{"compound": "monoclinic TiSiC₂", "space_group": "Cm", "system": "antimony dopant on a silicon site (site 4 of 5), Sb doping level: 10%", "method": "r²SCAN", "lattice constant a [Å]": 26.52, "lattice constant b [Å]": 3.221, "lattice constant c [Å]": 5.608, "mean distance from the doped site to its 4 nearest neighbours [Å]": 2.105, "change in volume per atom [%]": 2.074}
{"compound": "orthorhombic FeOCl", "space_group": "Pmmn", "expt.": "a = 3.79 Å (on the paper's own axes), density 3.606 g/cm³ (single crystal, X-ray density)", "method": "rVV10", "remark": "not the ground state", "lattice constant a [Å]": 3.319, "lattice constant b [Å]": 3.725, "lattice constant c [Å]": 7.797, "density [g/cm³]": 3.697, "mean distance to the nearest neighbour [Å]": 2.059, "mean spacing of the layers [Å]": 7.797}
{"compound": "trigonal Sn₅SiGe₆", "space_group": "P31m", "method": "r²SCAN", "lattice constant a [Å]": 7.352, "lattice constant c [Å]": 7.005}
{"compound": "trigonal ZrSnS₄", "space_group": "P-3m1", "method": "PBE+D3(BJ)", "lattice constant a [Å]": 3.646, "lattice constant c [Å]": 11.47}
{"compound": "rhombohedral BiSbSTe₂", "space_group": "R3m", "system": "biaxially strained by +1% in the (0001) plane", "method": "PBE+D3(BJ)", "lattice constant a [Å]": 4.239}
{"compound": "trigonal In₂Ga₂Se₃Te", "space_group": "P3m1", "system": "arsenic dopant on a selenium site (site 3 of 3), on 1 of 12 sublattice sites", "method": "PBE+D3(BJ)", "lattice constant a [Å]": 3.980, "lattice constant c [Å]": 16.15, "mean distance from the doped site to its 3 nearest neighbours [Å]": 2.598, "change in volume per atom [%]": -1.171}
{"compound": "Heusler TiAlRu₂", "space_group": "Fm-3m", "method": "r²SCAN", "lattice constant a [Å]": 6.057}
{"compound": "cubic Hf3N4", "space_group": "I-43d", "system": "C substituting for N, 1 in 16", "method": "GGA-PBE", "lattice constant a [Å]": 6.721, "mean distance from the doped site to its 9 nearest neighbours [Å]": 2.416, "change in volume per atom [%]": 0.431}